Computed values

Compound & Space group & System & Functional & Remark & Substitution energy [eV] \\
\hline
tetragonal Mn2Ga5 & P4/mbm, tetragonal & Cr incorporated on the Mn sublattice, substitution level 1/12 & PET-OMat-S (machine-learned potential) & - & 0.29 \\
orthorhombic Hg3Zn3S4Se2 & Pmm2, orthorhombic & Cu incorporated on the Zn sublattice (site 3 of 3), substitution level 1/6 & DFT (r2SCAN) & - & 1.70 \\
SeS & P212121 & Sb substituting for Se (site 2 of 2), 1 in 16 & rVV10 & - & 0.15 \\
monoclinic InGa2Sb3 & C2, monoclinic & Al incorporated on the In sublattice, substitution level 1/6 & DFT (r2SCAN) & doubtful: it includes the strain energy of another functional's geometry & 0.24 \\
tetragonal BaIrGe & P4/nmm, tetragonal & Si incorporated on the Ge sublattice, substitution level 1/16 & DFT (r2SCAN) & - & -0.50 \\
MoRu3Al2 & P4/mmm & Zn substituting for Al, 1 in 8 & r²SCAN+rVV10 & - & 1.64 \\
triclinic TiSnPt2Se8 & P-1, triclinic & Sb incorporated on the Se sublattice (site 4 of 4), substitution level 1/16 & rVV10 & - & 1.16 \\
cubic Sc4Rh7Ge6 & Im-3m, cubic & Al incorporated on the Ge sublattice, substitution level 1/12 & hybrid DFT (HSE06) & - & 0.18 \\
rhombohedral KBO2 & R-3c, rhombohedral & Ge incorporated on the B sublattice, substitution level 1/12 & DFT (r2SCAN) & - & 4.42 \\
tetragonal La2BiO2 & I4/mmm, tetragonal & Y incorporated on the Bi sublattice, substitution level 1/5 & r²SCAN+D3(BJ) & - & 2.18 \\
BaCuO2 & P4/mmm & N substituting for O, 1 in 16 & optB88-vdW & doubtful: it includes the strain energy of another functional's geometry & 4.23 \\
monoclinic Hf2Sn2S7Se & Pm, monoclinic & Bi incorporated on the Sn sublattice (next to 4 S and 2 Se), substitution level 1/4 & DFT-LDA & doubtful: it includes the strain energy of another functional's geometry & 0.91 \\